TaPt2S2Se4 (P3m1), neutral sulfur-on-selenium antisite (S_{Se}) (site 2 of 4), pure-element reservoirs, 36-atom supercell
functional: r²SCAN+D3(BJ)
defect formation energy: -0.43 eV

Mg3La4Zn (P4/mmm), neutral vacancy on the magnesium sublattice (V_{Mg}) (8-fold site), pure-element reservoirs, 32-atom supercell
functional: DFT-HSE06
remark: doubtful: it includes the strain energy of another functional's geometry
defect formation energy: 1.45 eV

Sr2CaPbSe4 (P2/m), neutral calcium-on-lead antisite (Ca_{Pb}), pure-element reservoirs, 32-atom supercell
functional: MACE-MPA-0 (machine-learned potential)
defect formation energy: -2.98 eV

Fe6AlGe (P-6m2), neutral Al-on-Fe antisite (site 2 of 2), 24-atom cell, from the pure elements
functional: PET-OMat-S (machine-learned potential)
defect formation energy: -0.11 eV

NaBaGaF6 (P312), neutral hydrogen interstitial (H_{i}), pure-element reservoirs, 27-atom supercell
functional: SevenNet-0 (machine-learned potential)
defect formation energy: 2.23 eV

In2Ga4N5As (P3), neutral vacancy on the nitrogen sublattice (V_{N}) (next to 4 Ga), pure-element reservoirs, 36-atom supercell
functional: DFT-PBEsol
defect formation energy: 3.15 eV

LaPSe (Pnma), neutral vacancy on the phosphorus sublattice (V_{P}), pure-element reservoirs, 24-atom supercell
functional: DFT-r2SCAN
defect formation energy: 1.00 eV

V11Mo (Immm), neutral vacancy on the vanadium sublattice (v_{V}) (site 4 of 5), 24-atom host supercell, Mo-rich regime
functional: DFT (LDA)
remark: doubtful: it includes the strain energy of another functional's geometry
defect formation energy: 3.46 eV

ZrTe3, neutral Zr vacancy in a sheet, 32-atom cell, Te-rich
functional: PET-MAD-S 1.6 (machine-learned potential)
defect formation energy: 1.14 eV

Y2Ni4ZnAs3 (P-4m2), neutral vacancy on the nickel sublattice (V_{Ni}) (site 1 of 3), pure-element reservoirs, 30-atom supercell
functional: DFT-PBEsol
defect formation energy: 0.79 eV

SrNi4SbAs2 (P4/mmm), neutral oxygen interstitial (O_{i}), pure-element reservoirs, 32-atom supercell
functional: DFT-HSE06
remark: doubtful: it includes the strain energy of another functional's geometry
defect formation energy: -1.42 eV

Ba3Cu3Si2 (R-3m), neutral H interstitial, 32-atom cell, from the pure elements
functional: vdW-DF-cx
remark: doubtful: it includes the strain energy of another functional's geometry
defect formation energy: -0.20 eV